DFT results

According to DFT (LDA), the Br_S defect in HfSTe (P2₁/m) (1 in every 8 substituted) (remark: doubtful: it includes the strain energy of another functional's geometry) has a ΔE_sub of 0.2 eV.
At the DFT-HSE06 level, the (110) face of BaIrIn₂ (Cmcm) (12.3 Å thick film) shows a calculated Eg of 0.0 eV.
According to DFT-PBEsol, the Li_Na defect in NaO₄I (C2/c) (1 in every 4 substituted) has a ΔE_sub of 0.2 eV.
According to DFT-r2SCAN, BaIrPdIn₂ (P4/nmm) has a volume of 24 A^3/atom.
At the DFT-PBEsol level, the (010) surface of Sc2Fe2CSn2 (C2/m) (6.7 Å film) shows a net magnetic moment μ of 0.3 μ_B/atom.
According to DFT-r2SCAN, the Gaᵢ⁰ defect in InGaNAs (Pmm2) (32-atom supercell) has a max. displacement of host atoms of 1.597 Å.
At the HSEsol level, the (010) surface of SnTaNbO6 (Cm) (5.8 Å film) shows an electron affinity (EA) of 3.6 eV.
According to PET-MAD-S 1.6 (machine-learned potential), the Re_Ir defect in A15 Ti₃Ir (1 in every 8 substituted) has a ΔE_sub of 1.8 eV.
According to DFT-HSE06, SrB₂PtO₆ (R3̄) has a lattice parameter a of 4.846 Å and a unit cell dimension c of 16.90 Å.
According to DFT-r2SCAN, a neutral Zn-on-Na antisite in K3NaZn2Sn2 (Pm) (32-atom cell, from the pure elements) (remark: doubtful) has an energy of formation of 1.2 eV.
At the r²SCAN+SOC level, the V_As⁰ defect in Ti₂NAs (P6₃/mmc) (32-atom supercell) shows a density of electronic states g(E) within roughly 0.4 eV on either side of the Fermi level of 0.426 states/eV per atom.
According to DFT-PBEsol, the (100) face of TiV₂Mn (Immm) (5.8 Å thick film) has a mean nearest-neighbour distance of 2.461 Å, a z_max − z_min of the slab's atomic positions of 4.410 Å and a shortest interatomic distance of 2.402 Å.
According to DFT-r2SCAN, the Zn_Au⁰ defect (site 2 of 3) in Ba₂Au₄ZnGe₃ (P4̄m2) (30-atom supercell) has an average outward breathing displacement of the defect's nearest neighbours of -0.016 Å and a max. displacement of host atoms of 0.054 Å.
According to DFT-PBEsol, the (11-20) surface of PtPdNi2 (R3m) (8.0 Å film) has a density of electronic states g(E) within roughly 0.2 eV on either side of the Fermi level of 1.608 states/eV per atom, a spin polarisation near the Fermi level of -68.95 % and a maximum site-projected spin moment of 0.908 Bohr magnetons.
At the DFT-HSE06 level, Mg2GaHg5Te8 (P1) (close pair) (remark: doubtful) shows a total spin magnetic moment of the cell of 0.000 Bohr magnetons.
At the DFT-PBEsol level, the (112̄0) face of Ag₂PbMnCl₆ (R3̄) (13.3 Å thick film) (remark: doubtful: the result may have an error that comes from the set-up or the analysis) shows a maximum site-projected spin moment of 4.384 Bohr magnetons.
According to DFT-HSE06, the Ga_Tl defect (site 1 of 2) in TlInBr₃ (R3) (1 in every 6 substituted) has a lattice parameter a of 7.964 Å, a unit cell dimension c of 20.62 Å, an average of the 6 shortest interatomic distances from the doping site of 3.243 Å and a relative change in volume per atom of -0.735 %.
At the DFT-HSE06 level, thallium manganese chloride (TlMnCl₃) (Pnma) shows a calculated Eg of 3.6 eV.
At the EV93 level, the (100) face of PdCu₅ (Cmmm) (3.7 Å thick film) shows a density of electronic states g(E) within roughly 0.2 eV on either side of the Fermi level of 0.321 states/eV per atom.
According to DFT-r2SCAN, Si₂CGe (Pmc2₁) has a density of electronic states g(E) within roughly 0.4 eV on either side of the Fermi level of 0.068 states/eV per atom.
At the DFT (LDA) level, the (010) face of Sc₃As₂S (Immm) (10.7 Å thick film) shows a workfunction of 3.9 eV.
According to OFR2, a neutral Ca-on-Ba antisite in BaCaN4 (C2) (24-atom cell, from the pure elements) (remark: doubtful: it includes the strain energy of another functional's geometry) has an energy of formation of 0.5 eV.
At the DFT-HSE06 level, the (001) face of KHSe₃ (P1̄) (18.9 Å thick film) shows a calculated Eg (direct) of 1.867 eV.
According to DFT-r2SCAN, Nb₁₀FeCo (I4/mmm) has a density of electronic states g(E) within roughly 0.4 eV on either side of the Fermi level of 1.014 states/eV per atom, a spin polarisation near the Fermi level of 10.87 %, a maximum site-projected spin moment of 2.070 Bohr magnetons and a formation energy referenced to the P4/mmm phases of Nb₅Fe and Nb₅Co of -21.49 meV per atom.